La2GaGe [Fm-3m]
functional: AM05
electronic DOS in a window of about ±0.2 eV centered on the Fermi energy: 0.745 states/eV per atom
average Fermi velocity: 4.296 10⁵ m/s